Calculated properties

With MACE-MPA-0 (machine-learned potential), we obtain for CuLaN (No. 131) a volume of 17 A^3/atom.

With DFT-r2SCAN, we obtain for WTa2HfO10 (No. 99) (sheared by +5.4% between the [110] and [001] axes) a calculated lowest direct bandgap of 2.392 eV.

Calculations on Pt2NiNb (No. 59) with optB86b-vdW yield an E_form of -0.6 eV per atom.

Calculations on Sr2CAs2ClBr (No. 8) (uniaxially strained by -1.5% along [010], zero transverse strain) with DFT-PBEsol (remark: without LO-TO splitting) yield a top zone-centre optical mode of 1099 cm^-1.